Computed values

With DFT-LDA, we obtain for Ge$_{7}$Sn$_{3}$ [Imm2] a mean density of states in a window of roughly ±0.4 eV centred on E$_{F}$ of 0.074 states/eV per atom.
Calculations on Nb-site vanadium in 1T-niobium(IV) selenide (substituted fraction x = 1/9) with r2SCAN meta-GGA yield a mean density of states in a window of roughly ±0.4 eV centred on E$_{F}$ of 0.436 states/eV per atom, a spin polarisation of the electronic states near the Fermi level of -0.30 % and a maximum local spin moment of 1.908 Bohr magnetons.
With HSE06 hybrid DFT, we obtain for Nb$_{12}$TaVZr$_{2}$ [Imm2] a mean density of states in a window of roughly ±0.4 eV centred on E$_{F}$ of 1.188 states/eV per atom.
With vdW-DF3-opt2, we obtain for Ag$_{2}$BaMg$_{2}$Sr [Fmm2] a mean density of states in a window of roughly ±0.4 eV centred on E$_{F}$ of 0.659 states/eV per atom.
Calculations on a neutral Au-site vacancy (VAu) in AuCu$_{2}$NiZn$_{4}$ [R$\bar{3}$m] (32-atom supercell) with SG4 yield a mean density of states in a window of roughly ±0.4 eV centred on E$_{F}$ of 0.311 states/eV per atom.
Calculations on Zn-site In (InZn) (next to 4 Hf, 4 Y and 3 Zn) in Hf$_{3}$Y$_{2}$Zn$_{2}$ [R3m] (substituted fraction x = 1/8) with DFT (PBEsol) yield a mean density of states in a window of roughly ±0.4 eV centred on E$_{F}$ of 0.725 states/eV per atom.
Calculations on Al-site Si (SiAl) in Al$_{12}$W [Im$\bar{3}$] (substituted fraction x = 1/24) with DFT (PBEsol) yield a mean density of states in a window of roughly ±0.4 eV centred on E$_{F}$ of 0.311 states/eV per atom.
With r²SCAN+rVV10, we obtain for ScPdNi4 [F-43m] a mean density of states in a window of roughly ±0.4 eV centred on E$_{F}$ of 1.153 states/eV per atom.
With HSE06 hybrid DFT, we obtain for a 2D form of MoSe$_{8}$Ti$_{2}$Zr a mean density of states in a window of roughly ±0.4 eV centred on E$_{F}$ of 0.164 states/eV per atom, a spin polarisation of the electronic states near the Fermi level of 69.78 % and a maximum local spin moment of 1.800 Bohr magnetons.
With vdW-DF3-opt2, we obtain for AgAl$_{4}$Au$_{3}$Sr$_{2}$ [C222] a mean density of states in a window of roughly ±0.4 eV centred on E$_{F}$ of 0.479 states/eV per atom.
Calculations on Pb$_{4}$Se$_{3}$ [C2/m] with DFT (PBEsol) yield a mean density of states in a window of roughly ±0.4 eV centred on E$_{F}$ of 0.361 states/eV per atom.
With DFT (PBEsol), we obtain for Zn substituting for In (next to 4 Ag and 8 Ti) in Ti4AgIn3 [Fmmm] (1 in 12) a mean density of states in a window of roughly ±0.4 eV centred on E$_{F}$ of 1.029 states/eV per atom.
Calculations on neutral C in an interstitial position (C$_{i}$) in Hf$_{2}$Sb$_{3}$Sn [P$\bar{4}$m2] (24-atom supercell) with r2SCAN meta-GGA yield a mean density of states in a window of roughly ±0.4 eV centred on E$_{F}$ of 0.290 states/eV per atom.
Calculations on Co substituting for Pt in TaPt2 [I4/mmm] (1 in 18) with DFT (PBEsol) yield a mean density of states in a window of roughly ±0.4 eV centred on E$_{F}$ of 0.390 states/eV per atom.
With mBEEF, we obtain for a neutral Pd-site vacancy (VPd) in GaPdY$_{2}$ [Fm$\bar{3}$m] (32-atom supercell) a mean density of states in a window of roughly ±0.4 eV centred on E$_{F}$ of 0.584 states/eV per atom.
Calculations on a neutral Yb-site vacancy (VYb) in Al$_{2}$Ge$_{2}$Yb [P$\bar{3}$m1] (30-atom supercell) with DFT (PBEsol) (remark: doubtful) yield a mean density of states in a window of roughly ±0.4 eV centred on E$_{F}$ of 2.175 states/eV per atom.
With HSE06 hybrid DFT, we obtain for FeNbSi$_{2}$Y$_{2}$ [P$\bar{4}$m2] a mean density of states in a window of roughly ±0.4 eV centred on E$_{F}$ of 0.497 states/eV per atom, a spin polarisation of the electronic states near the Fermi level of 4.14 % and a maximum local spin moment of 3.217 Bohr magnetons.
Calculations on neutral antisite Si on the Rh sublattice (SiRh) in Rh$_{3}$SiY$_{2}$ [R$\bar{3}$m] (24-atom supercell) with r2SCAN meta-GGA yield a mean density of states in a window of roughly ±0.4 eV centred on E$_{F}$ of 0.486 states/eV per atom.
With vdW-DF-C09, we obtain for Al$_{3}$Cu$_{2}$Pt$_{3}$ [P4mm] a mean density of states in a window of roughly ±0.4 eV centred on E$_{F}$ of 0.374 states/eV per atom.
Calculations on Be$_{12}$Nb [I4/mmm] with DFT-LDA yield a mean density of states in a window of roughly ±0.4 eV centred on E$_{F}$ of 0.198 states/eV per atom.
With DFT (PBEsol), we obtain for a neutral Pt-site vacancy (VPt) (5-fold site) in AgBa$_{2}$Pt$_{3}$Sn$_{4}$ [P$\bar{4}$m2] (30-atom supercell) a mean density of states in a window of roughly ±0.4 eV centred on E$_{F}$ of 0.528 states/eV per atom.
Calculations on MoPt$_{4}$Rh$_{4}$ [I4/mmm] with r²SCAN+SOC yield a mean density of states in a window of roughly ±0.4 eV centred on E$_{F}$ of 0.948 states/eV per atom.
Calculations on CS$_{3}$Te$_{3}$Y$_{8}$ [R$\bar{3}$m] with HSE06 hybrid DFT yield a mean density of states in a window of roughly ±0.4 eV centred on E$_{F}$ of 0.370 states/eV per atom.
With SCAN+rVV10, we obtain for a neutral Ca vacancy in Ca2AuGa [P4/mmm] (32-atom cell) a mean density of states in a window of roughly ±0.4 eV centred on E$_{F}$ of 0.525 states/eV per atom.
With r2SCAN meta-GGA, we obtain for neutral antisite Co on the B sublattice (CoB) (9-fold site) in B$_{3}$Co$_{4}$ [C2/c] (42-atom supercell) a mean density of states in a window of roughly ±0.4 eV centred on E$_{F}$ of 0.651 states/eV per atom, a spin polarisation of the electronic states near the Fermi level of -44.92 %, a total spin moment m$_{s}$ of the cell of 24.35 Bohr magnetons and a maximum local spin moment of 1.494 Bohr magnetons.
Calculations on Sc3Rh2PdGa3 [P31m] with SCAN yield a mean density of states in a window of roughly ±0.4 eV centred on E$_{F}$ of 0.641 states/eV per atom.
With HSE06 hybrid DFT, we obtain for AsCu$_{3}$Se$_{4}$ [P$\bar{4}$3m] a mean density of states in a window of roughly ±0.4 eV centred on E$_{F}$ of 0.201 states/eV per atom, a VRH shear modulus G of 25.84 GPa, a VRH-averaged elastic modulus E of 68.35 GPa, a C$_{11}$ of 85.59 GPa, a C$_{12}$ of 53.63 GPa and a C$_{44}$ of 35.65 GPa. As measured, AsCu3Se4 (I-42m) has a shear modulus of 25.2 GPa (298 K, ultrasound) and a Young's modulus of 70 GPa (298 K).
Calculations on neutral Li in an interstitial position (Li$_{i}$) in Ca$_{4}$O$_{11}$Ti$_{4}$ [Pm] (38-atom supercell) with DFT (PBEsol) yield a mean density of states in a window of roughly ±0.4 eV centred on E$_{F}$ of 0.285 states/eV per atom, a total spin moment m$_{s}$ of the cell of 0.000 Bohr magnetons and a maximum local spin moment of 0.000 Bohr magnetons.
Calculations on Ga-site Li (LiGa) (9-fold site) in CaCo$_{2}$Ga$_{3}$ [Cmcm] (substituted fraction x = 1/12) with HISS yield a mean density of states in a window of roughly ±0.4 eV centred on E$_{F}$ of 0.377 states/eV per atom.
With r2SCAN meta-GGA, we obtain for Ni substituting for Fe in MnFe2Co9 [P4/mmm] (25% Ni) a mean density of states in a window of roughly ±0.4 eV centred on E$_{F}$ of 0.715 states/eV per atom, a spin polarisation of the electronic states near the Fermi level of -62.87 %, a total spin moment m$_{s}$ of the cell of 48.98 Bohr magnetons and a maximum local spin moment of 3.622 Bohr magnetons.
With r²SCAN+rVV10, we obtain for a neutral Ti-site vacancy (VTi) (next to 2 C and 1 N) in C$_{3}$N$_{2}$Ti$_{8}$ [C2/m] (26-atom supercell) a mean density of states in a window of roughly ±0.4 eV centred on E$_{F}$ of 0.482 states/eV per atom.
With WC, we obtain for a neutral W-site vacancy (VW) (site 1 of 2) in C$_{5}$MoNb$_{2}$W$_{2}$ [P3m1] (40-atom supercell) a mean density of states in a window of roughly ±0.4 eV centred on E$_{F}$ of 0.450 states/eV per atom.